At the PET-OMAD-S (machine-learned potential) level, CuIn2LiSe4 (I-4, #82) (-3.6% biaxial strain in the (001) plane) shows a lowest q = 0 optical phonon frequency ν_opt (minus sign if imaginary) of 51.50 cm-1.